Simulation summary

Mg$_4$CdZnS$_6$ [P2/m] by PBEsol → energy of formation -1.2 eV/atom
WFePt$_6$ [P4/mmm] by HISS → net moment 0.0 μB/atom
Pb5Ge4Si7 [Pm] by vdW-DF-C09 → density of states within about 0.4 eV of the Fermi level 0.226 states/eV per atom
HgInTeI [P3m1] by HSE06+D3 → calculated smallest direct gap 1.413 eV, hole mass (harmonic mean over directions) 0.349 m_e
ordered In$_{0.2}$Ga$_{0.8}$P$_{0.6}$Sb$_{0.4}$ [Imm2], -0.8% [001] uniaxial strain by PBEsol0 → calculated band gap 1.3 eV
Pb$_3$Zn$_4$S$_5$Se$_2$ [R3m] by MACE-MPA-0 (machine-learned potential) (remark: without LO-TO splitting) → top optical phonon 282 cm-1
TiMn$_2$Se$_6$ [P$\bar{3}$m1] by HSE06 → density of states within about 0.2 eV of the Fermi level 0.213 states/eV per atom, spin polarisation near the Fermi level 83.65 %, largest spin moment on one atom 3.684 μB
TiSiGe [Amm2], (010) in-plane biaxial strain of +1.5% by r2SCAN → density of states within about 0.2 eV of the Fermi level 0.252 states/eV per atom, energy relative to the unstrained cell 5.190 meV/atom, mean in-plane stress, positive in tension 3.643 GPa
PbB2ZrO6 [R-3], at 12 GPa by rMGGAC → calculated band gap 4.2 eV
Ir$_4$Zn$_3$Sn [I4/mmm] by SevenNet-0 (machine-learned potential) → bulk modulus 212 GPa
NbIrCo$_2$ [Amm2], +1% [010] uniaxial strain by r2SCAN → volume 13 Å³/atom
Na$_2$BiFeO$_4$ [P2/m] by r2SCAN → mean distance from the Bi site to its 6 nearest neighbours 2.339 Å
NaF$_5$ [I4$_1$/amd], external pressure of 20 GPa by PBEsol → onset of strong absorption (10 per μm) 1.014 eV, reflectance at 589 nm 79.12 %, refractive index at 589 nm 0.674, extinction coefficient at 589 nm 3.179, refractive index at 193 nm 0.618, extinction coefficient at 193 nm 0.147
Hf3Ti5C4S2O2 [Pm] by MACE-MPA-0 (machine-learned potential) (remark: without LO-TO splitting) → top optical phonon 608 cm-1
H$_8$N$_2$ClF [F$\bar{4}$3m], external pressure of 2.5 GPa by HSE06 → volume 7 Å³/atom
SrZrO$_3$ [Cmcm], external pressure of 5 GPa by HSE06 → calculated band gap 5.2 eV
Pt$_2$Al [Pnma], ε$_{biax}$ = +1.5% in the (100) plane, all other strains zero by PET-OMat-S (machine-learned potential) → energy relative to the unstrained cell 9.174 meV/atom, mean in-plane stress, positive in tension 6.305 GPa
FeCo$_4$Pt [P6/mmm] by r2SCAN-L → density of states within about 0.2 eV of the Fermi level 0.814 states/eV per atom, spin polarisation near the Fermi level -68.05 %, largest spin moment on one atom 2.787 μB
SrCaTe4 [P4/nbm] by HSE06 → calculated smallest direct gap 1.704 eV
Ni$_5$Cu$_7$ [P3m1], external pressure of 4.5 GPa by MACE-MPA-0 (machine-learned potential) → volume 11 Å³/atom
TaNb$_2$VO$_{10}$ [Cm] by PBEsol → volume 13 Å³/atom
NbCr$_6$Ge$_6$ [P6/mmm] by PET-OMat-S (machine-learned potential) → lowest optical phonon at the zone centre (negative if imaginary) 83.40 cm⁻¹
chalcopyrite MgSiP$_2$, -0.5% [100] uniaxial strain by HSE06 → calculated smallest direct gap 2.028 eV, hole mass (harmonic mean over directions) 0.358 m_e, median energy of the optical transitions 5.634 eV, energy relative to the unstrained cell 0.129 meV/atom, uniaxial stress, positive in tension -0.405 GPa; vs observed: unstrained MgSiP2 (chalcopyrite, I-42d): band gap 2.03 eV
NSe [P2$_1$/c] by HSE06+D3(BJ) → calculated band gap 1.5 eV